Computed values

an isolated pair of neutral F and Ir atoms (lowest electronic state found, relative to the separate atoms) was studied in scalar-relativistic ωB97M-V (remark: not checked against measurements), where its interaction potential at an internuclear distance of 0.2 Å equals 10770.2 eV, its interaction potential at an internuclear distance of 0.25 Å equals 6641.4 eV, its interaction potential at an internuclear distance of 0.3 Å equals 4274.9 eV, its interaction potential at an internuclear distance of 0.35 Å equals 2846.9 eV, its interaction potential at an internuclear distance of 0.4 Å equals 1971.6 eV and its interaction potential at an internuclear distance of 0.45 Å equals 1407.6 eV.
an isolated system of one neutral krypton atom and one neutral indium atom (zero of energy at infinitely separated atoms, lowest electronic state obtained) was studied in scalar-relativistic ωB97M-V (remark: not checked against measurements), where its interaction potential at an internuclear distance of 3.5 Å equals -0.018 eV.
an isolated system of one neutral platinum atom and one neutral bismuth atom (zero of energy at infinitely separated atoms, lowest electronic state obtained) was studied in scalar-relativistic ωB97M-V (remark: not checked against measurements), where its interaction potential at an internuclear distance of 0.45 Å equals 8358.2 eV, its interaction potential at an internuclear distance of 0.5 Å equals 5827.9 eV, its interaction potential at an internuclear distance of 0.6 Å equals 3082.0 eV, its interaction potential at an internuclear distance of 0.7 Å equals 1751.2 eV, its interaction potential at an internuclear distance of 0.8 Å equals 1035.5 eV and its interaction potential at an internuclear distance of 0.9 Å equals 633.5 eV.
Within scalar-relativistic LDA, an isolated system of one neutral vanadium atom and one neutral antimony atom (zero of energy at infinitely separated atoms, lowest electronic state obtained) (remark: not checked against measurements) is found to have an interaction potential at an internuclear distance of 1.2 Å of 69.77 eV, an interaction potential at an internuclear distance of 1.3 Å of 44.79 eV, an interaction potential at an internuclear distance of 1.4 Å of 28.63 eV, an interaction potential at an internuclear distance of 1.5 Å of 17.80 eV, an interaction potential at an internuclear distance of 1.6 Å of 10.62 eV and an interaction potential at an internuclear distance of 1.8 Å of 2.395 eV.
Within scalar-relativistic Hartree-Fock, an isolated system of one neutral chromium atom and one neutral iodine atom (zero of energy at infinitely separated atoms, lowest electronic state obtained) (remark: not checked against measurements) is found to have an interaction potential at an internuclear distance of 0.3 Å of 8075.1 eV, an interaction potential at an internuclear distance of 0.35 Å of 5462.8 eV, an interaction potential at an internuclear distance of 0.4 Å of 3847.5 eV, an interaction potential at an internuclear distance of 0.45 Å of 2790.5 eV, an interaction potential at an internuclear distance of 0.5 Å of 2038.1 eV and an interaction potential at an internuclear distance of 0.6 Å of 1108.1 eV.
Within scalar-relativistic r2SCAN, an isolated pair of neutral He and Zr atoms (lowest electronic state found, relative to the separate atoms) (remark: not checked against measurements; r2SCAN's free Zr atom has a configuration that isn't the lowest in CCSD(T)) is found to have an interaction potential at an internuclear distance of 0.6 Å of 123.8 eV, an interaction potential at an internuclear distance of 0.7 Å of 75.85 eV, an interaction potential at an internuclear distance of 0.8 Å of 48.55 eV, an interaction potential at an internuclear distance of 0.9 Å of 31.94 eV, an interaction potential at an internuclear distance of 1 Å of 21.25 eV and an interaction potential at an internuclear distance of 1.1 Å of 14.07 eV.
an isolated system of one neutral argon atom and one neutral lutetium atom (zero of energy at infinitely separated atoms, lowest electronic state obtained) was studied in scalar-relativistic CCSD(T) (remark: not checked against measurements), where its interaction potential at an internuclear distance of 1 Å equals 139.1 eV, its interaction potential at an internuclear distance of 1.1 Å equals 93.15 eV, its interaction potential at an internuclear distance of 1.2 Å equals 63.50 eV, its interaction potential at an internuclear distance of 1.3 Å equals 43.89 eV, its interaction potential at an internuclear distance of 1.4 Å equals 30.73 eV and its interaction potential at an internuclear distance of 1.5 Å equals 21.59 eV.
Within scalar-relativistic r2SCAN, an isolated system of one neutral bromine atom and one neutral palladium atom (zero of energy at infinitely separated atoms, lowest electronic state obtained) (remark: not checked against measurements) is found to have an interaction potential at an internuclear distance of 0.3 Å of 9815.8 eV, an interaction potential at an internuclear distance of 0.35 Å of 6596.5 eV, an interaction potential at an internuclear distance of 0.4 Å of 4664.5 eV, an interaction potential at an internuclear distance of 0.45 Å of 3315.3 eV, an interaction potential at an internuclear distance of 0.5 Å of 2361.7 eV and an interaction potential at an internuclear distance of 0.6 Å of 1296.6 eV.
an isolated pair of neutral Sc and I atoms (lowest electronic state found, relative to the separate atoms) was studied in scalar-relativistic ωB97M-V (remark: not checked against measurements), where its interaction potential at an internuclear distance of 0.25 Å equals 11308.4 eV, its interaction potential at an internuclear distance of 0.3 Å equals 7307.2 eV, its interaction potential at an internuclear distance of 0.35 Å equals 4934.9 eV, its interaction potential at an internuclear distance of 0.4 Å equals 3470.2 eV, its interaction potential at an internuclear distance of 0.45 Å equals 2528.0 eV and its interaction potential at an internuclear distance of 0.5 Å equals 1885.5 eV.
an isolated pair of neutral C and Sc atoms (lowest electronic state found, relative to the separate atoms) was studied in scalar-relativistic r2SCAN (remark: not checked against measurements), where its interaction potential at an internuclear distance of 0.8 Å equals 61.09 eV, its interaction potential at an internuclear distance of 0.9 Å equals 33.75 eV, its interaction potential at an internuclear distance of 1 Å equals 18.15 eV, its interaction potential at an internuclear distance of 1.1 Å equals 9.232 eV, its interaction potential at an internuclear distance of 1.2 Å equals 3.996 eV and its interaction potential at an internuclear distance of 1.3 Å equals 0.773 eV.
an isolated system of one neutral boron atom and one neutral rhenium atom (zero of energy at infinitely separated atoms, lowest electronic state obtained) was studied in scalar-relativistic CCSD(T) (remark: not checked against measurements; lacks spin-orbit coupling, which matters here), where its interaction potential at an internuclear distance of 0.7 Å equals 190.1 eV, its interaction potential at an internuclear distance of 0.8 Å equals 112.1 eV, its interaction potential at an internuclear distance of 0.9 Å equals 67.33 eV, its interaction potential at an internuclear distance of 1 Å equals 40.39 eV, its interaction potential at an internuclear distance of 1.1 Å equals 23.47 eV and its interaction potential at an internuclear distance of 1.2 Å equals 12.75 eV.
Within scalar-relativistic Hartree-Fock, an isolated system of one neutral zinc atom and one neutral technetium atom (zero of energy at infinitely separated atoms, lowest electronic state obtained) (remark: not checked against measurements) is found to have an interaction potential at an internuclear distance of 1.3 Å of 40.90 eV, an interaction potential at an internuclear distance of 1.4 Å of 28.22 eV, an interaction potential at an internuclear distance of 1.5 Å of 19.31 eV, an interaction potential at an internuclear distance of 1.6 Å of 13.46 eV, an interaction potential at an internuclear distance of 1.8 Å of 6.701 eV and an interaction potential at an internuclear distance of 2 Å of 3.385 eV.
Within scalar-relativistic ωB97M-V, an isolated system of one neutral molybdenum atom and one neutral iodine atom (zero of energy at infinitely separated atoms, lowest electronic state obtained) (remark: not checked against measurements) is found to have an interaction potential at an internuclear distance of 0.35 Å of 8575.4 eV, an interaction potential at an internuclear distance of 0.4 Å of 5899.3 eV, an interaction potential at an internuclear distance of 0.45 Å of 4247.8 eV, an interaction potential at an internuclear distance of 0.5 Å of 3162.4 eV, an interaction potential at an internuclear distance of 0.6 Å of 1819.1 eV and an interaction potential at an internuclear distance of 0.7 Å of 1054.5 eV.
Within scalar-relativistic r2SCAN, an isolated system of one neutral calcium atom and one neutral cadmium atom (zero of energy at infinitely separated atoms, lowest electronic state obtained) (remark: not checked against measurements) is found to have an interaction potential at an internuclear distance of 0.25 Å of 9945.9 eV, an interaction potential at an internuclear distance of 0.3 Å of 6605.0 eV, an interaction potential at an internuclear distance of 0.35 Å of 4446.2 eV, an interaction potential at an internuclear distance of 0.4 Å of 3117.9 eV, an interaction potential at an internuclear distance of 0.45 Å of 2259.0 eV and an interaction potential at an internuclear distance of 0.5 Å of 1680.4 eV.
Within scalar-relativistic r2SCAN, an isolated system of one neutral iodine atom and one neutral iridium atom (zero of energy at infinitely separated atoms, lowest electronic state obtained) (remark: not checked against measurements; lacks spin-orbit coupling, which matters here) is found to have an interaction potential at an internuclear distance of 2 Å of -0.172 eV and an interaction potential at an internuclear distance of 2.2 Å of -2.363 eV.
Within scalar-relativistic PBE0, an isolated pair of neutral K and Fe atoms (lowest electronic state found, relative to the separate atoms) (remark: not checked against measurements) is found to have an interaction potential at an internuclear distance of 1.8 Å of 2.624 eV, an interaction potential at an internuclear distance of 2 Å of 1.204 eV, an interaction potential at an internuclear distance of 2.2 Å of 0.422 eV and an interaction potential at an internuclear distance of 2.4 Å of -0.039 eV.